Calculations on GaAlF<sub>6</sub> in R-3, rhombohedral with PBE yield a density of 3.608 g/cm³, a mean distance to the nearest neighbour of 1.842 Å, a lattice constant a of 5.093 Å, a lattice constant c of 12.95 Å, a mean distance from Ga to its 6 nearest neighbours of 1.916 Å and a mean distance from Al to its 6 nearest neighbours of 1.831 Å. Calculations on a neutral Si monovacancy (site 1 of 2) in NiPdSi<sub>2</sub> in Pmn2<sub>1</sub>, orthorhombic (32-site supercell, all Δμ = 0 relative to the elemental phases) with PBEsol yield a formation energy of 1.6 eV. Calculations on the (11-20) surface of Nb2CN in P-6m2 (8.9 Å film) with PBEsol yield a surface energy of 3.0 J/m2. Calculations on a neutral Sb monovacancy (site 3 of 4) in AlGa<sub>3</sub>Sb<sub>4</sub> in R3m, rhombohedral (32-site supercell, all Δμ = 0 relative to the elemental phases) with PET-OMat-S (machine-learned potential) yield a formation energy of 2.6 eV.